Simulation summary

At the LAK level, MnP-type FeAs (space group Pnma) (-1.5% biaxial strain in the (100) plane) shows a largest atomic spin magnetic moment of 1.845 Bohr magnetons. Experimentally, unstrained FeAs (MnP type, Pnma) has an ordered moment of 0.51 μB (for Fe, double helix). According to PBEsol, Co3Au3Sn2 (space group #38) (ε_[100] = -1%, uniaxial) has a cell volume per atom of 16 Å³/atom. According to rev-vdW-DF2, InBN2 (space group #155) has an E_f of -0.2 eV per atom. At the B3LYP level, CaMg2Bi2 (space group #164) (ε_[11-20] = -1.5%, uniaxial) shows a computed energy gap of 1.7 eV. At the mBJ level, Zn2SnGeO6 (space group #146) shows an electron effective mass of 0.31 m_e. At the RPBE level, In2AlGaS6 (space group #146) shows an electron effective mass of 0.10 m_e. At the PET-MAD-S 1.6 (machine-learned potential) level, a free-standing 2D crystal of In2GaAlSe6 (+3% in-plane biaxial strain) shows an E_strained − E_unstrained of 8.773 meV atom⁻¹ and an average in-plane stress (tensile positive) of 0.977 N/m. At the HSE06@PBE level, LiGaO2 (space group Pna21) (-1% uniaxial strain along [010]) shows a computed smallest direct gap of 5.043 eV. Experiment gives unstrained LiGaO2 (orthorhombic, Pna21) a band gap of 5.6 eV.